{"compound": "thermal ALD of Ti5Si3 on Si/Ti-terminated Ti5Si3(0001) from Ti(N(CH3)2)2Cl2, then SiH2Cl2", "system": "doses: 10 Pa for 2 s then 100 Pa for 10 s, with 5 s purges", "method": "a mean-field microkinetic model on rev-vdW-DF2 (worse than guessing on published processes)", "remark": "this model missed its lab check; growth from the precursor alone may be false; the model has no sink for the precursor's carbon, so any that stays limits growth; some by-products' volatility is assumed; no growth of Ti5Si3, with solid TiCl3 favoured; that may be false, as this functional puts deposition too far uphill", "net Si growth per cycle at 100 °C [atoms/nm²]": 0.00, "net Ti growth per cycle at 100 °C [atoms/nm²]": 0.00}
{"compound": "the aqueous cleavage of the Si-Si bond of SiH(SiH3)(OH)-SiH3 (a cluster model of silicon) by water (helped by NH3)", "system": "3 further explicit waters, etchant at 1 mol/L, associative path", "method": "DLPNO-CCSD(T)/CBS//B3LYP-D4 plus ωB97M-V/SMD solvation", "remark": "this method missed its lab check", "ΔG‡(25 °C, largest rise from reactants or any earlier minimum) [kJ/mol]": 64.7, "log10 of the per-bond transition state theory rate in s⁻¹ at 25 °C in 1 M etchant": 1.5}